Calculations on orthorhombic silicon ditelluride (space group Ibam) with r2SCAN+rVV10 (remark: doubtful) yield a directionally averaged hole effective mass (harmonic mean) of 0.891 m_0.

Calculations on tetragonal tantalum digermanide (space group I4/mmm) (fixed WGe₂ cell) with GGA-PBE (remark: doubtful: differences from other cells or methods may come from unequal k-meshes, smearings or other settings) yield a minimum optical phonon frequency ω_min at the Γ point (imaginary modes negative) of 186.2 cm⁻¹.

Calculations on trigonal ordered Mg₀.₂₅Zn₀.₇₅S₀.₇₅Te₀.₂₅ (space group P3m1) (uniaxial [112̄0] strain of +3%) with MACE-MPA-0 (machine-learned potential) yield a strain energy of 3.620 meV per atom and a uniaxial normal stress (compression negative) of 1.666 GPa.

With GGA-PBE, we obtain for GaAl2AsSb2 (space group Imm2) (at 6 GPa) (remark: without LO-TO splitting) a highest phonon wavenumber at q = 0 (without LO–TO splitting) of 380 cm⁻¹.

With CHGNet 0.3.0 (machine-learned potential), we obtain for monoclinic lithium hafnium tungsten oxide Li₂HfWO₆ (space group C2) (uniaxial [001] strain of -1.6%) a strain energy of 0.747 meV per atom and a uniaxial normal stress (compression negative) of -1.179 GPa.

Calculations on Ag2AuSn (space group P3m1) with SCAN yield a volume per atom of 19.2 Å³ per atom.

With mBJ, we obtain for orthorhombic ZnGeO₂ (space group Cmc2₁) a directionally averaged hole effective mass (harmonic mean) of 0.876 m_0.

With SevenNet-l3i5 (machine-learned potential), we obtain for monoclinic ordered W₀.₇₅Mo₀.₂₅TiSi₂ (space group Pm) an E_f of -0.46 eV atom⁻¹.

Calculations on tetragonal gallium titanium tantalum oxide GaTiTaO₆ (space group P4₂nm) (at 2.5 GPa) with GGA-PBE yield a directionally averaged hole effective mass (harmonic mean) of 1.867 m_0.

Calculations on MgCd3Hg3Te7 (space group R3m) (+2% biaxial strain in the (0001) plane) with GGA-PBEsol yield a volume per atom of 35.1 Å³ per atom.

Calculations on monoclinic In₈N₇Sb (space group Cm) with r2SCAN meta-GGA yield a density of states N(E) averaged over approximately EF ± 0.4 eV of 0.074 states/eV per atom.

With SevenNet-l3i5 (machine-learned potential), we obtain for tetragonal bismuth titanium aluminum oxide Bi₂TiAlO₆ (space group P4/mmm) (remark: without LO-TO splitting) a highest phonon wavenumber at q = 0 (without LO–TO splitting) of 623 cm⁻¹.